DFT results

Compound & Symmetry & measured & Method & Formation energy [eV/atom] \\
\hline
C$_{14}$H$_{12}$N$_{2}$O$_{8}$ & P$\bar{1}$ & - & r2SCAN+rVV10 & -0.49 \\
Na3Ca2RuO6 & C2/m & - & r2SCAN & -2.15 \\
FePbCa$_{2}$Cl$_{8}$ & P2/m & - & r2SCAN+U+rVV10 & -1.97 \\
Pd$_{2}$FrSb & Pmmn & - & r2SCAN+rVV10 & -0.46 \\
SrSbBr & P2$_{1}$/m & - & r2SCAN+rVV10 & -1.66 \\
Ni$_{3}$Ge & P6$_{3}$/mmc & Ni3Ge (Pm-3m): formation enthalpy = -117 kJ/mol & r2SCAN & -0.21 \\
K2Cd2IrO6 & C2/m & - & r2SCAN & -1.24 \\
Mo$_{2}$W & Cmmm & - & r2SCAN & 0.00 \\
Sr$_{3}$Ba$_{4}$ & P6/mmm & - & r2SCAN & 0.01 \\
Mn$_{3}$Si$_{2}$Te$_{6}$ & P$\bar{3}$1c & - & r2SCAN+rVV10 & -0.33 \\
Fe$_{2}$BiSi$_{2}$O$_{9}$ & P1 & - & r2SCAN+U+rVV10 & -2.13 \\
Bi$_{2}$GaBa & P4/mmm & - & r2SCAN+rVV10 & -0.46 \\
In$_{2}$CuBaGe & I4mm & - & r2SCAN & -0.44 \\
AlZn$_{16}$Ca$_{2}$ & R3m & - & r2SCAN & -0.21 \\
Bi$_{2}$AgLiS$_{4}$ & P2/m & - & r2SCAN & -0.58 \\
SnCuLaTeSe$_{2}$ & Cmcm & - & r2SCAN+rVV10 & -1.01 \\
NpInK$_{2}$O$_{6}$ & Fm$\bar{3}$m & - & r2SCAN & -2.33 \\
VInCuO$_{5}$ & P2$_{1}$/c & - & r2SCAN & -1.90 \\
Al$_{2}$Cu$_{5}$Mn & P4/mmm & - & r2SCAN & -0.19 \\
InCuRhTi & F$\bar{4}$3m & - & r2SCAN & -0.43 \\
CsSrAcBr6 & P-31c & - & r2SCAN+rVV10 & -2.25 \\
FeCsBP$_{3}$O$_{11}$ & Pnma & - & r2SCAN+U & -2.45 \\
ZnPd$_{2}$Mn & P4/mmm & - & r2SCAN & -0.54 \\
Mn2CoPtN & P4/mmm & - & r2SCAN & -0.47 \\